the aqueous cleavage of the Si-C bond of Si(OH)3-CH2SiH3 (a cluster model of SiC or SiCO) by acid hydrolysis with H3O⁺, 3 further explicit waters, etchant at 1 mol/L, dissociative path | ωB97M-V/C-PCM//B3LYP-D4 (remark: this method missed its lab check; probably too high, as the hydronium must stay beside the bond) | Gibbs energy change ΔG for forming the prereaction complex from the separated reactants at 25 °C 25.5 kJ/mol | TS1 Gibbs energy minus the sum of the isolated reactant Gibbs energies (H transfer, T = 25 °C) 160.1 kJ/mol | IM1 Gibbs energy minus the sum of the isolated reactant Gibbs energies (bond unbroken, T = 25 °C) 136.6 kJ/mol | ΔG of TS2 vs. separated reactants (Si–C cleavage + H transfer, 25 °C) 149.6 kJ/mol | G$_{rel}$ of Int2 (bond cleaved without replacement, T = 25 °C, isolated reactants as zero) 136.0 kJ/mol | Gibbs energy of the third intermediate relative to the separated reactants (with the bond broken and nothing in its place, 25 °C) 112.1 kJ/mol
unsupported 8-cation-layer (101) slab cleaved from ferroelectric o-Hf$_{0.5}$Zr$_{0.5}$O$_2$ (Pca21), polar axis c, Hf and Zr in alternate planes, with 3 H2O taken up on each face per 37 Å² cell | r²SCAN+rVV10 (remark: not checked against measurements; it may have no barrier to the lower form; only metastable) | ECoN in cation layer 1 (numbered from the positive face of the polarization) 6.6 | ECoN in cation layer 2 (numbered from the positive face of the polarization) 6.6 | ECoN in cation layer 3 (numbered from the positive face of the polarization) 6.7 | ECoN in cation layer 4 (numbered from the positive face of the polarization) 6.5 | ECoN in cation layer 5 (numbered from the positive face of the polarization) 6.6 | ECoN in cation layer 6 (numbered from the positive face of the polarization) 6.5
amorphous Al2O3 with 7.2 OH per nm², C atom (bonded to 3 H and C) of intact adsorbed EtOH, coverage 0.90 per nm² | r²SCAN on r²SCAN+rVV10 geometries (remark: one small patch, and a learned potential made the glass; the surface is metastable, as it has a lower form) | Bader charge on C in the ground state 0.00 e | atoms-in-molecules (AIM) charge on C with the core vacancy present and its charge counted -1.09 e | ΔN$_{Bader}$ of the adsorbate (core-hole state minus ground state, overestimates charge transfer) 0.07
amorphous SiO2 with 4.1 OH per nm², reaction O-H* + Si(nPr)Cl3 → O-SiCl3* + C3H8 (first ligand exchange), 1.45 nm² cell | transition-state theory on r²SCAN+rVV10 (remark: this method missed its lab check on barriers; one patch of a glass that a learned potential made) | lg(k/s⁻¹), adsorbed state → TS, at 300 °C -5.2 | lg(k/s⁻¹), adsorbed state → TS, at 400 °C -2.6
P-4m2 Si$_3$Ge containing P_Ge substitutional defects at 7.5×10²⁰ cm⁻³ (6.25% of all Ge sites), ordered alloy, periodic array of neutral dopants, at the undoped r2SCAN lattice, no spin-orbit coupling | r2SCAN (remark: not checked against measurements) | energy of the conduction valley at 0.33 of the way from Γ to Z relative to the band edge (undoped host) 0.189 eV | change on doping in the energy of the conduction valley at 0.33 of the way from Γ to Z relative to the band edge 0.007 eV
Hf$_{0.5}$Zr$_{0.5}$O$_2$/SiO$_2$/(001) Si heterostructure, model's 2 Si atoms bonded to three Si and one H in the Si in a stack | PBEsol on HSE06 geometries (remark: atoms' shifts narrowly missed their lab check; one small model of the interface; the frozen core made Si's shifts 12% too large in test molecules) | average initial-state binding-energy shift ΔE$_B$ of the Si 2p level from its mean in the silicon interior -0.12 eV | min. initial-state Si 2p CLS (vs. Si interior average) -0.21 eV | highest initial-state Si 2p XPS chemical shift from the mean peak position inside the silicon -0.02 eV
gas-phase dissociative ionization e⁻ + GaMe2(OiPr) → GaMe(OiPr)⁺ + CH3 + 2 e⁻ | ωB97M-V//ωB97X-D3(BJ) (remark: not checked against measurements) | thermodynamic threshold (T = 0 K) 9.53 eV
thermal Rh ALD on Rh(111) using a CpRh(CO)2/HI/H$_2$ pulse sequence, doses: 10 Pa for 2 s then 100 Pa for 10 s then 100 Pa for 10 s, with 5 s purges | a mean-field microkinetic model on RPBE//rev-vdW-DF2 (worse than guessing on published processes) (remark: this model missed its lab check; the model has no sink for the precursor's carbon, so any that stays limits growth; near this end, may be a numerical spike) | lower limit of the ALD temperature window (scanned from 50 to 400 °C) 75 °C
amorphous Ga-Zn-O with Ga:Zn = 1:2, Zn atom (bonded to 4 O; 2.53 Å from the defect) at interstitial H (charge +1; as a hydroxyl; nearest metals Zn at 2.5 Å, Zn at 2.5 Å, Zn at 2.5 Å, Zn at 2.9 Å and Ga at 2.9 Å) | r2SCAN (remark: such values missed their lab check; a learned potential made the glass) | ⁶⁷Zn NMR quadrupolar coupling parameter C_Q 26.5 MHz | EFG tensor asymmetry 0.20
SiH3Cl adsorbed on hydroxylated anatase TiO2(001), with 4.7 terminal OH per nm², coverage 0.78 per nm², intact | HSE06-D3//r²SCAN+rVV10 (remark: not checked against measurements; partly dissociated, with a bond stretched by over 18%; the real surface's reconstruction is left out) | ΔE$_{ads}$ (negative means binding) -0.76 eV
an isolated pair of neutral As and Xe atoms, lowest electronic state found, spin-unrestricted | scalar-relativistic CCSD(T) (remark: unlike r2SCAN's) | number of excess majority-spin electrons at a distance of 2.6 Å 1
pair of neutral Li and Sr atoms in vacuum, lowest electronic state found, head-on collision, by centre-of-mass energy | scalar-relativistic MP2 (remark: not checked against measurements) | classical turning point at 1 eV 2.540 angstrom | classical turning point at 3 eV 1.966 angstrom | classical turning point at 30 eV 1.060 angstrom | classical turning point at 100 eV 0.731 angstrom | classical turning point at 300 eV 0.4995 angstrom | classical turning point at 1000 eV 0.3025 angstrom
ring-closed CH$_2$CH$_2$CH$_2$CH$_2$CH$_2$ adsorbed on the aluminum-terminated (110) face of Al$_3$Ti | RPBE//rev-vdW-DF2 (remark: the same calculation in rev-vdW-DF2 missed its lab check) | binding energy to the surface (negative if bound) 0.16 eV | ΔE$_{form}$ (ref. CH$_4$(g) and H$_2$(g)) 4.26 eV
bare ruthenium(0001), reaction Hf(NMe2)4 → Hf(NMe2)3* + NMe2* (Hf(NMe2)4 = tetrakis(dimethylamido)hafnium) at a full inhibitor layer of pyridine (bound by pyridine → pyridine*; 2.5 per nm²), 1.57 nm² cell, gas at 10 Pa | transition-state theory on rev-vdW-DF2//r²SCAN+rVV10 (remark: not checked against measurements; from a constrained structure, not a true saddle; with estimated vibrations) | log10 of the rate constant from the adsorbed state in s⁻¹ at 250 °C -12.9
gas-phase dissociative ionization e⁻ + dmp → (CH3)2NCH2CH2 + CH2⁺ + 2 e⁻, parent molecule: 3-dimethylaminopropyl radical | ωB97M-V//ωB97X-D3(BJ) (remark: not checked against measurements) | thermodynamic threshold (T = 0 K) 14.49 eV
pair of neutral Li and V atoms in vacuum, lowest electronic state found, relative to the separate atoms | scalar-relativistic PBE0 (remark: not checked against measurements) | interaction energy ΔE$_{int}$ at 2.2 Å -0.600 eV
GaN (space group P6$_3$mc), deformation-type intrinsic stacking fault (I2) on (0001), under 2% tensile biaxial strain in the plane, repeated every 51 Å | TASK on r²SCAN geometries (remark: not checked against measurements) | theoretical narrowing of the energy gap E$_g$ 0.081 eV | valence band maximum relative to that of the perfect crystal 0.019 eV | ΔE$_c$ relative to the perfect crystal (positive = higher in energy) -0.062 eV
(311) CoSi$_2$ surface (space group Fm-3m), outer planes as cut: Co/Si/Si/Co at depths of 0.0/0.4/1.2/1.6 Å | optB88-vdW//rev-vdW-DF2 (remark: not checked against measurements) | WF 4.38 eV; vs lab value: CoSi2 (Fm-3m): work function 4.62 eV (polycrystal)
gas-phase reaction CH2CCHC(CH2)OH → CH2C(OH)CHCCH + H | PBE0-D3(BJ) (remark: not checked against measurements) | heat of reaction, ΔH, at 298 K 339.1 kJ/mol | ΔS$_{reaction}$ (T = 298 K, P = 1 bar) 118 J/(mol K)
4H-CSi (space group P6$_3$mc), Zr$_{C}$ defect, 4H polytype, quasi-cubic (k) C site, charge +2, Zr relaxed off the site, no free-carrier scattering, 1e20 defects/cm³ | r²SCAN + T-matrix and Boltzmann transport (remark: this method missed its lab check on dopants that give free carriers; the defect's scattering is probably a little low) | mean defect scattering rate of 2 THz phonons 3.0 ns⁻¹ | mean defect scattering rate of 3 THz phonons 160 ns⁻¹ | mean defect scattering rate of 4 THz phonons 55 ns⁻¹ | mean defect scattering rate of 6 THz phonons 200 ns⁻¹ | mean defect scattering rate of 8 THz phonons 220 ns⁻¹ | mean defect scattering rate of 12 THz phonons 240 ns⁻¹
gas-phase reaction TaCl5(NHMe2) → TaCl5 + HNMe2 | ωB97M(2)//PBE0-D3(BJ) (remark: not checked against measurements) | bond dissociation enthalpy at 298 K 134.5 kJ/mol
a shorted capacitor of tetragonal (P4mm) PbZr0.5Ti0.5O3 (001) between Pt(001) electrodes, 17 cation planes thick, ending in PbO, ordered alloy, fcc Pt strained to fit the film, abrupt single-domain model | RPBE on r²SCAN+rVV10 geometries (remark: the same calculation in r2SCAN+rVV10 missed its lab check; includes any change in the interface's bonding) | ferroelectric modulation of the electron barrier height (polarisation away from minus towards the electrode) 0.46 eV
MgO, S$_{O}$ defect, net spin 0 μB at charge +4 and 1 μB at charge +3 | HSE06 (remark: one charge is never the lowest (negative U); an unsure charge correction; one vibration describes it poorly; from an extrapolated curve; such values missed their lab check) | Huang–Rhys factor in charge state +4, starting from the geometry of charge state +3 69
gas-phase ion-pair formation e⁻ + Ru(CO)3(tBu-dad) → Ru(CO)2(tBu-dad)⁻ + CO⁺ + e⁻, tBu-dad: 1,4-di-tert-butyl-1,4-diazabutadiene | PBE0-D3(BJ)//ωB97X-D3(BJ) (remark: not checked against measurements) | thermodynamic threshold (T = 0 K) 13.85 eV